formula  symmetry  case  method  remark  result
4H-SiC  P63mc  platinum atom occupying a silicon lattice site, 4H polytype, charge -2, spin 1, on the hexagonal site of Si, about C3v symmetry, nucleus: Pt with 4 C at 2.09 to 2.13 Å, part of the defect and with the most spin  DD-PBE0 on HSE06 geometries  transition-metal guests' couplings missed their lab check; the ground state is unsure; the orbital term is left out, and may be large  axial ¹⁹⁵Pt hyperfine coupling b (A∥ = a + 2b) -154 MHz
Ga2O3 in the amorphous state  -  O atom (bonded to 3 Ga; 2.62 Å from the defect) at an O vacancy (charge 0; the missing O was bonded to 3 Ga; nearest metals Ga at 1.4 Å, Ga at 1.5 Å, Ga at 2.3 Å, Ga at 3.3 Å and Ga at 3.3 Å)  LAK on r²SCAN geometries  such values missed their lab check; a learned potential made the glass  quadrupole coupling C_Q of ¹⁷O 5.03 MHz
amorphous In-Zn oxide (In:Zn = 1:5)  -  O atom (bonded to 5 Zn; to 4 Zn without the defect; 2.70 Å from the defect) at an O vacancy (charge 0; the missing O was bonded to 4 Zn; nearest metals Zn at 1.6 Å, Zn at 1.8 Å, Zn at 1.8 Å, Zn at 2.2 Å and Zn at 2.7 Å)  r²SCAN  such values missed their lab check; a learned potential made the glass; it may ionize in a larger cell  quadrupole coupling C_Q of ¹⁷O 3.05 MHz; field-gradient asymmetry η 0.52
CH3CH2I adsorbed on Ru(0001) precovered with 1.3 cod per nm²  -  1.59 nm² cell, cod: 1,5-cyclooctadiene  r²SCAN+rVV10//rev-vdW-DF2  the same calculation in rev-vdW-DF2 missed its lab check on clean surfaces  adsorption energy (negative if bound) -1.40 eV
bare RuAl(110)  -  ordered monolayer of the thiol C11H22S (R-SH → RS* + ½ H2, R = undec-10-enyl), 3.99 molecules per nm², 1 per cell  optB88-vdW on rev-vdW-DF2 geometries  this kind of calculation missed its lab check; r2SCAN+rVV10's magnetism here may be an artefact; such changes were mostly too negative; noisy by about 0.05 eV  change in work function on coating -0.91 eV
amorphous Hf2Si2O5N2  -  reaction Si-O + NH3 → Si-NH2 + H-O of one molecule with one Si-O bond, at one 1.61 Å bond picked for a low transition state, with the attacked Si bonded to 3 O and 1 N, and the leaving O to 1 Si and 1 Hf at an angle of 166° to the bond  transition-state theory on r²SCAN+rVV10  not checked against measurements; a learned potential made the glass; other bonds change too; may be several orders of magnitude too high; the search is unsure in glasses with a metal; the highest of 2 saddles; includes the molecule's move from another atom, where it may react more easily; the attacked bond doesn't fully break; a higher saddle may lie on the way; no tunnelling or back reaction  log10 of the rate constant in s⁻¹ (once the molecule is beside the bond, 25 °C) -6.8
Cl-loss step SiClN(C(CH3)(NCH3))(CH3)* → SiN(C(CH3)(NCH3))(CH3)* + Cl* on the mixed Sc/Si-terminated ScSi(010) slab (axes c < a < b)  -  -  harmonic transition-state theory on r²SCAN+rVV10//rev-vdW-DF2  the same calculation in rev-vdW-DF2 missed its lab check on barriers; no saddle was found on the path  log10 of the forward rate constant in s⁻¹ (200 °C) 13.0; log10 of the forward rate constant in s⁻¹ (300 °C) 13.0; log10 of the forward rate constant in s⁻¹ (400 °C) 13.1; log10 of the backward rate constant in s⁻¹ (300 °C, per site at unit coverages) 1.8
hydroxylated monoclinic HfO2(-111), with 2.3 terminal OH and 2.3 bridging OH per nm²  -  reaction O-H* + VCl4 → O-VCl3* + HCl (first ligand exchange), 1.31 nm² cell  HSE06-D3(BJ)//r²SCAN+rVV10  not checked against measurements; other bonds change too  reaction energy (from the separated reactants to the separated products) -0.91 eV; reaction energy (from the separated reactants to the adsorbed products, before desorption) -1.50 eV; desorption energy of the gaseous product 0.59 eV
C  Fd-3m  S on C's site next to a vacancy of C, charge -1, spin 1/2, about D3d symmetry, nucleus: C with 4 C at 1.54 to 1.56 Å, 3.13 Å from the atom with the most spin, mean of 6 alike  r²SCAN on HSE06 geometries  in a test radical the isotropic part was over 25% off the all-electron value  isotropic ¹³C hyperfine coupling a 8.95 MHz; axial ¹³C hyperfine coupling b (A∥ = a + 2b) 2.13 MHz
Sn/Nb(110), single adatom at a close-packed step  -  -  transition-state theory on RPBE with PBEsol's prefactor  the same calculation in r2SCAN+rVV10 missed its lab check on barriers; the slab's magnetism may be an artefact  rate per path of hopping along the step's foot (25 °C) 2e+06 s⁻¹; rate per path of hopping along the step's foot (100 °C) 3.3e+07 s⁻¹; rate per path of hopping along the step's foot (250 °C) 7.8e+08 s⁻¹; rate per path of hopping along the step's foot (400 °C) 4.5e+09 s⁻¹
product complex of the gas-phase protolysis Ti(N(CH3)2)4 + (CH3)3CNH2 → Ti((CH3)3CNH)(N(CH3)2)3 + HN(CH3)2  -  spin multiplicity 1  ωB97X-D3(BJ)  -  Ti-N distance (bond that the reaction breaks) 2.51 Å; Ti-N Mayer bond order (bond that the reaction breaks) 0.23; H-N distance (bond that the reaction breaks) 3.03 Å; H-N Mayer bond order (bond that the reaction breaks) 0.00; Ti-N distance (bond that the reaction forms) 1.92 Å; Ti-N Mayer bond order (bond that the reaction forms) 0.98
α-quartz GeO2  -  nitrogen atom occupying an oxygen lattice site, total magnetic moment 1 μB for q = 0 and 0 μB for q = -1  r²SCAN + one-dimensional multiphonon theory with HSE06 coupling  from an extrapolated curve; other routes probably dominate; such values missed their lab check badly, and real capture can be far faster  direct multiphonon capture cross-section at 300 K (hole capture at charge -1) 3e-19 cm²
amorphous Ga-Zn oxide (Ga:Zn = 5:1)  -  O atom (bonded to 3 Ga; to 4 Ga without the defect; 3.06 Å from the defect) at interstitial H (charge -1; as a hydroxyl; nearest metals Ga at 2.3 Å, Ga at 2.5 Å, Ga at 2.6 Å, Zn at 2.7 Å and Ga at 2.9 Å)  HSE06 on r²SCAN geometries  such values missed their lab check; a learned potential made the glass; metals trap two of the electrons  quadrupole coupling C_Q of ¹⁷O -5.49 MHz
the reaction Ta(CH3)3Cl2* → Ta(CH2)(CH3)2Cl2* + H* on Al-terminated Al3Ta(110) precovered with 17.9 Ta per nm²  -  1.4 nm² cell  rev-vdW-DF2  this method missed its lab check on clean surfaces' barriers  energy of the transition state relative to the gas-phase reactant -5.25 eV
(101)-oriented alpha-cristobalite SiO2 with 4.9 Q3 Si-OH surface sites per nm²  -  band of the Si-O stretch of OH bonded to Si (mixed with the motion of the slab's own bonds; bend of OH bonded to Si; the higher in wavenumber of 2 such; 6 modes per cell) at the reacting site after the step Hf-O-H* + HfCl4 → Hf-O-HfCl3* + HCl (earlier: HfCl4 binds at O-H and loses Cl as HCl, then H2O replaces the grafted group's Cl with OH, releasing HCl (three times)), supercell cross-section 1.6 nm²  GGA-PBEsol  the product may have lower forms  mean length of the stretching bonds 1.627 Å
polar orthorhombic (Pca21) ZrO2 with Al on 6.25% of the cation sites and compensating vacancies on 1.56% of the O sites, with the dopants filling adjacent cation planes in turn, normal to the polar phase's c axis  -  stress-free, Zr30Al2O63 cell, single domain, axis 1 the long one and 3 along the polarization as counted from fluorite  r²SCAN+rVV10  not checked against measurements  elastic constant C11 325 GPa; elastic constant C22 380 GPa; elastic constant C33 379 GPa; elastic constant C23 127 GPa; elastic constant C13 97 GPa; elastic constant C12 128 GPa